{"formula": "MnNi₃S₄", "sg": "P-43m", "case": "-2.25% biaxial strain in the (110) plane", "xc": "r2SCAN", "remark": "without LO-TO splitting", "maximum zone-center phonon frequency (no LO-TO splitting) [cm-1]": 445}
{"formula": "In3AlAs4", "sg": "Amm2", "xc": "PBEsol", "remark": "without LO-TO splitting", "maximum zone-center phonon frequency (no LO-TO splitting) [cm-1]": 327}
{"formula": "Cd₄Cu₄S₇Se", "sg": "P3m1", "xc": "PBEsol", "remark": "without LO-TO splitting", "maximum zone-center phonon frequency (no LO-TO splitting) [cm-1]": 317}
{"formula": "ScGa2AlSb4", "sg": "C2/m", "xc": "PBEsol", "remark": "without LO-TO splitting", "maximum zone-center phonon frequency (no LO-TO splitting) [cm-1]": 222}